Computed values

Al2GeTe4 (space group I-4) / HSE06 / theoretical band gap E_g: 0.90 eV
Na3SmMn3O3(AsO4)3 (space group P63/m) / HSE06 (remark: 4f levels left out) / theoretical band gap E_g: 3.06 eV
VP2O6 (space group C2/c) / HSE06 / theoretical band gap E_g: 4.16 eV
Rb2OsF6 (space group P-3m1) / HSE06 / theoretical band gap E_g: 2.34 eV
CsK2FeCl5 (space group I4/mcm) / HSE06 / theoretical band gap E_g: 3.67 eV
PN4H8At (space group P4/nbm) / HSE06 / theoretical band gap E_g: 4.38 eV
Mg5Ga (space group Amm2) / r2SCAN / theoretical band gap E_g: 0.00 eV
C8H16N2O4 (space group P21) / r2SCAN+rVV10 / theoretical band gap E_g: 5.02 eV
FeNiSi (space group Pnma) / r2SCAN / theoretical band gap E_g: 0.00 eV
Ba3CaNp2O9 (space group C2/m) / HSE06 / theoretical band gap E_g: 3.02 eV
C32H36FeN4 (space group P-1) / HSE06 / theoretical band gap E_g: 1.44 eV
RbBaZn2F8 (space group I-4) / HSE06 / theoretical band gap E_g: 0.00 eV
C4H5O2N3 (space group P21) / HSE06 / theoretical band gap E_g: 4.74 eV
Ag2PdF8 (space group P21/c) / HSE06 / theoretical band gap E_g: 2.28 eV
Sc3VRu4 (space group P4/mmm) / r2SCAN / theoretical band gap E_g: 0.00 eV
LaCe(AsO4)2 (space group I-4m2) / HSE06 / theoretical band gap E_g: 3.65 eV